Computed values

Ba6Ni5O15 (space group R32) by r2SCAN meta-GGA -> highest spin moment of any atom 1.619 Bohr magnetons
NaTiSe2 (space group C2/c) by HSE06 hybrid DFT -> highest spin moment of any atom 0.924 Bohr magnetons